Calculated properties

| compound | symmetry | system | theory | computed smallest valence-to-conduction band gap at the same k-point [eV] | lab value |
|---|---|---|---|---|---|
| SrTaNO2 | Ima2 | - | HSE06 | 1.801 | SrTaNO2 (perovskite, I4/mcm): optical gap 2.1 eV (powder, 298 K, diffuse reflectance onset) |
| Cs2SbOF5 | I4mm | - | HSE06 | 5.054 | - |
| V4Co4SiGe3 | P-43m | - | evGW0@PBEsol | 1.345 | - |
| Ga4CO4 | I-4 | +1.5% [110] uniaxial strain, lateral dimensions fixed | B1WC | 3.311 | - |
| BaCu2Te2 | P-3m1 | on the lattice of SrCu2Te2 | PBEsol | 0.714 | - |
| CaZn3SeTe3 | R3m | (0001)-plane biaxial strain: +0.8% | HSE06 | 2.210 | - |
| BiSc3In2N6 | P3m1 | - | LDA | 1.404 | - |
| LiZrRuSb | F-43m | - | MN12-SX | 2.467 | - |
| H4NF-I | - | - | PBEsol | 6.503 | - |
| BiAsOS2 | Ima2 | - | rev-vdW-DF2 | 0.954 | - |
| NaNO2 | C2 | - | PBEsol | 2.372 | NaNO2 (Imm2): optical gap 3.14 eV (293 K) |
| delafossite LaCuO2 | R-3m | - | HSE06 | 3.969 | - |
| B3 BeTe | - | - | DD-RSH-CAM | 4.719 | smallest direct gap 4.1 eV (zinc blende, 300 K, optical reflection) |
| MgAgInTe3 | Cm | - | HSE06 | 1.220 | - |
| Ca2CdO3 | Immm | - | PBEsol | 2.607 | - |
| Cd2MgSeTe2 | C2 | - | HSE06 | 1.319 | - |